DFT results

- KCa2PdSbO6 (C2/c): r2SCAN+rVV10 magnetic moment per atom 0.00 μ_B/atom